InGaN2 (P3m1) | MS2 (remark: doubtful: it includes the strain energy of another functional's geometry) | formation energy: -0.13 eV/atom
TiAl2Ru3 (P4/mmm, No. 123) | DFT (PBE) (remark: doubtful: it includes the strain energy of another functional's geometry) | formation energy: -0.68 eV/atom
TiSiC2 (P3m1, No. 156) | revPBE (remark: doubtful: it includes the strain energy of another functional's geometry) | formation energy: -0.14 eV/atom
IrCuAl2 (P4/mmm, No. 123) | DFT (PBE) | formation energy: -0.57 eV/atom
TiWRuC (P63mc, No. 186) | DFT (r2SCAN) | formation energy: -0.39 eV/atom
GeSiC2 (R3m, No. 160) | DFT (PBE) (remark: doubtful: it includes the strain energy of another functional's geometry) | formation energy: 0.29 eV/atom
IrRhAl2 (P3m1) | PET-OMat-S (machine-learned potential) | formation energy: -0.35 eV/atom
CdZn3S4 (Cm, No. 8) | DFT (LDA) | formation energy: -0.83 eV/atom
LiMgRhSn (F-43m, No. 216) | DFT (LDA) | formation energy: -0.57 eV/atom
NbC (Cmcm, No. 63) | RPBE | formation energy: -0.29 eV/atom; vs expt.: NbC (NaCl type, Fm-3m): formation enthalpy = -33.6 kcal/mol (298 K)
TaMoN2 (Imm2, No. 44) | DFT (PBEsol) | formation energy: -0.94 eV/atom
BaSrMg4Sb4 (C2/m, No. 12) | DFT (PBEsol) | formation energy: -0.77 eV/atom